Computed values

crystal; symmetry; method; result; observed
Pd3NbTe3; #11; r2SCAN+rVV10; "crystallographic density D_x 8.13 g cm⁻³; energy above the lowest-energy combination of other phases 72 meV/atom; cohesive energy 4.34 eV/atom; electronic DOS g(E_F) 0.39 per eV per atom"; -
BaO; #161; r2SCAN; "crystallographic density D_x 5.82 g cm⁻³; cohesive energy 5.04 eV/atom"; "BaO (cubic, Fm-3m): density 5.992 g/cm³ (single crystal, 298 K); BaO (rock salt, Fm-3m): cohesive energy 235 kcal/mol"
Mo5Si2; Pmmm; r2SCAN; "crystallographic density D_x 8.76 g cm⁻³; energy above the lowest-energy combination of other phases 92 meV/atom; cohesive energy 5.61 eV/atom; electronic DOS g(E_F) 0.49 per eV per atom"; -
BaZn4O5; Pmn21; r2SCAN; "crystallographic density D_x 5.84 g cm⁻³; energy above the lowest-energy combination of other phases 96 meV/atom; cohesive energy 4.00 eV/atom"; -
AlSmSF4; #194; r2SCAN+rVV10; "crystallographic density D_x 4.98 g cm⁻³; energy above the lowest-energy combination of other phases 264 meV/atom"; -
Ag3Fe3Sc2O3F12; R32; r2SCAN; "crystallographic density D_x 4.32 g cm⁻³; energy above the lowest-energy combination of other phases 79 meV/atom; cohesive energy 4.70 eV/atom"; -
Ga3ScO3; #12; r2SCAN; "crystallographic density D_x 5.06 g cm⁻³; energy above the lowest-energy combination of other phases 47 meV/atom; cohesive energy 5.10 eV/atom; electronic DOS g(E_F) 0.08 per eV per atom"; -
V3PdSb3; P3112; r2SCAN+rVV10; "crystallographic density D_x 7.66 g cm⁻³; cohesive energy 4.19 eV/atom; electronic DOS g(E_F) 0.704 per eV per atom"; -